Calculated properties

We ran r2SCAN+rVV10 on LiUO₂(BO₃) (P2₁/c) and found that its ρ_calc is 5.61 g/cc, its energy relative to the most stable decomposition products is -12 meV per atom and its cohesive energy is 6.46 eV per atom.
When the point defect Ni_{Ag} in Ag₂HgGeTe₃S (Cm) is calculated with r2SCAN+rVV10, against HSE06's band edges, the depth of the donor charge transition level from the CBM is 0.41 eV, the depth ΔE of the deepest defect level from the closer of E_c and E_v is 0.34 eV, the defect-related photoluminescence (PL) peak energy is 0.27 eV and the classical carrier capture barrier ΔE_b is 0.13 eV.
We ran DFT (LDA) on Ti₃GaO (Cmcm) and found that its compression modulus is 178 GPa.
When BiAl(BO₃)₂ (C2) is calculated with DD-r2SCANH with spin-orbit coupling, the theoretical band gap is 6.92 eV.
When MgZn2Se2S (Cmc21) is calculated with DD-r2SCANH with spin-orbit coupling, the theoretical band gap is 3.74 eV.
We ran DFT-HSE06 on Sr₄Cr₃O₉ (P3) and found that its theoretical band gap is 1.34 eV.
When the Lu₂Rh₃Ge(112̄3) surface (R3̄m) is calculated with DFT-r2SCAN, the electron work function is 3.94 eV.
We ran r2SCAN+rVV10 on Ca3PtAs2 (Pnma) and found that its volume is 23.8 Å3/atom.
We ran r2SCAN+rVV10 on ZnInAsTe (Pmn2₁) and found that its ρ_calc is 5.65 g/cc, its energy relative to the most stable decomposition products is 8 meV per atom and its cohesive energy is 2.91 eV per atom.
We ran DFT-r2SCAN on the Ni₂As(131) surface (Cmc2₁) (no spin) (remark: perhaps lowered by a distortion) and found that its surface energy is 1.25 J/m².
We ran DFT-HSE06 on RbZn₄P₃ (R3̄m) and found that its theoretical band gap is 1.14 eV.
We ran r2SCAN+rVV10 on the Cs₂GeTe₄(100) surface (Pnma) and found that its surface energy is 0.28 J/m².
We ran DFT-r2SCAN on Pt₄Cu₇ (P1̄) and found that its magnetic moment per atom is 0.00 Bohr magnetons per atom.
We ran DFT-r2SCAN on Li₂₄CrNb₇O₃₂ (Cm) and found that its theoretical band gap is 0.73 eV.
When Ag₃GeTe₄ (Pm3̄m) is calculated with r2SCAN+rVV10, the ΔH_f is -0.03 eV per atom.
We ran DFT-HSE06 on Zn4SeS3 (R3m) and found that its theoretical minimum direct band gap is 2.72 eV and its theoretical band gap in the presence of spin-orbit coupling is 2.60 eV.
When CaAu6Al4 (P-6m2) (compare: mixture) is calculated with BEEF-vdW, the formation energy calculated with the BEEF-vdW functional is -0.432 eV per atom, the Bayesian error estimate for the energy of formation (BEEF-vdW) is 0.135 eV per atom, the spread in the energy relative to the mixture of competing phases is 21 meV per atom and the share of ensemble functionals that energetically favor it over the mixture of competing phases is 12 %.
We ran DFT-HSE06 on NH4CdCl3-type RbPbI₃ and found that its theoretical minimum direct band gap is 3.20 eV.
When Ca₂ZnN₂ (I4/mmm) is calculated with DFT-HSE06, the magnetic moment per atom is 0.00 Bohr magnetons per atom.
When CaMg₃Zn₁₂Se₁₆ (I4̄m2) is calculated with r2SCANh, the theoretical band gap in the presence of spin-orbit coupling is 2.60 eV, the ρ_calc is 4.67 g/cc and the energy relative to the most stable decomposition products is 45 meV per atom.
When the point defect Nᵢ in Sr₃Sn₅ (Cmcm) is calculated with DFT-r2SCAN, the binding energy (BE) of one additional N atom is -0.33 eV, the lattice volume expansion due to a single nitrogen interstitial is 12.5 Å³ and the difference in total cell magnetic moment (with minus without one interstitial N atom) is 0.00 μB.
We ran DFT-r2SCAN on BaHCl (P4/nmm) and found that its magnetic moment per atom is 0.00 Bohr magnetons per atom.
When the (010) surface of PbCN2 (Pnma) is calculated with r2SCAN+rVV10, the IE (semilocal DFT) is 5.23 eV and the CBM depth below vacuum (semi-local functional) is 3.26 eV.
When elpasolite Cs₂NaScF₆ (Fm3̄m) is calculated with r2SCAN+rVV10, the compression modulus is 45 GPa.